Computed values

Within LDA, GeSn4 [R-3m] (+2.4% uniaxial strain along [010]) is found to have a density of states within about 0.2 eV of the Fermi level of 0.071 states/eV per atom, an energy relative to the unstrained cell of 3.653 meV/atom and a uniaxial stress, positive in tension of 1.493 GPa. W2NbC3 [P-3m1] was studied in MACE-MPA-0 (machine-learned potential), where its formation energy equals -0.04 eV per atom. copper metastannate (CuSnO₃) [R32, No. 155] was studied in PBEsol (remark: doubtful: the cell is unstable against strain in DFT), where its elastic constant C11 equals 232.1 GPa, its elastic constant C12 equals 183.4 GPa, its elastic constant C13 equals 123.4 GPa, its elastic constant C33 equals 238.5 GPa and its elastic constant C44 equals 3.38 GPa. Within revPBE, InLi₂Pd [F4̄3m, No. 216] (+2% [111] uniaxial strain) is found to have a density of states at the Fermi level of 0.393 states/eV per atom, a mean Fermi velocity of 8.543 10⁵ m/s, an energy relative to the unstrained cell of 1.685 meV/atom and a uniaxial stress, positive in tension of 1.681 GPa. Within GFN1-xTB (tight binding), rock-salt silver monochloride [Fm3̄m, No. 225] (-0.5% isotropic strain within the (001) plane) is found to have an energy relative to the unstrained cell of 0.381 meV/atom and a mean in-plane stress, positive in tension of -0.591 GPa. MnAu [C2/m] (-1.5% biaxial strain in the (100) plane) was studied in PBEsol, where its net magnetic moment equals 0.00 μB per atom. Within PBE, AlO₆Pr₂Ti [R3̄, No. 148] (+1% [0001] uniaxial strain) is found to have a net magnetic moment of 0.50 μB per atom. Sn7Ge3Si6 [Pm] (+3% biaxial strain in the (010) plane, other dimensions held) was studied in r²SCAN, where its density of states within about 0.4 eV of the Fermi level equals 0.150 states/eV per atom, its energy relative to the unstrained cell equals 20.36 meV/atom and its mean in-plane stress, positive in tension equals 3.906 GPa. Within optB88-vdW, Al₂Ru [I4/mmm, No. 139] (under biaxial strain of +1% in the (001) plane, other dimensions fixed) is found to have a lowest optical phonon at the zone centre (negative if imaginary) of 225.2 cm⁻¹. Within PBEsol, AsCuZn [F4̄3m, No. 216] is found to have a volume of 16.4 Å³ per atom. ordered Mg₀.₃₇₅Hg₀.₆₂₅S₀.₈₇₅Se₀.₁₂₅ [P3m1, No. 156] was studied in MACE-MPA-0 (machine-learned potential), where its bulk modulus equals 49 GPa. Hg₃SSeTe [P3m1, No. 156] was studied in Stillinger-Weber (force field) (remark: without LO-TO splitting), where its highest zone-center phonon frequency equals 329 cm⁻¹. Within PET-OMAD-S (machine-learned potential), Cu₂InO₄Sc [C2/m, No. 12] (-2% isotropic strain within the (001) plane) is found to have a volume of 12.9 Å³ per atom. dilithium tungstate (Li₂WO₄) [Fd3̄m, No. 227] was studied in PBEsol, where its density equals 5.789 g/cm³, its mean distance to the nearest neighbour equals 1.890 Å, its lattice constant a equals 8.437 Å and its mean distance from the Li site to its 6 nearest neighbours equals 2.127 Å. Within PBEsol, Al₃O₈ScZn₂ [R3̄m, No. 166] is found to have a volume of 10.0 Å³ per atom. Within LDA, RuTa₂W [P4/mmm, No. 123] (under uniaxial strain of +3% in the [110] direction, other dimensions fixed) is found to have a density of states within about 0.2 eV of the Fermi level of 0.472 states/eV per atom.